Simulation summary

| Formula | Symmetry | Functional | ε1 at 633 nm | Imaginary part of the dielectric constant at a wavelength of 633 nm |
|---|---|---|---|---|
| BaSr₂GeO | P4/mmm, tetragonal | r²SCAN+rVV10 | 7.7 | 9.7 |
| CuPdO₂ | Pmmm, orthorhombic | r²SCAN+U | 5.8 | 9.7 |
| B32 NaTl | - | DFT-r2SCAN | -20 | 26 |
| LaY₂Bi₃ | P3̄m1, trigonal | r²SCAN+rVV10 | 9.9 | 12 |